Computed values

1. gaseous Co(MeCp)⁻, quartet, anion of: (methylcyclopentadienyl)cobalt: PBE0-D3(BJ)//ωB97X-D3(BJ) (remark: the doublet is spin-contaminated, so the true gap may differ much) electronic energy difference E(doublet) − E(quartet) 0.28 eV
2. the reaction NiCp2* → Ni(Cp)* + (Cp)* on Ni-terminated δ-Ni2Si(100) (axes b < a < c): rev-vdW-DF2 (remark: this method puts whole depositions too far uphill) ΔE of reaction with adsorbates at infinite separation -2.47 eV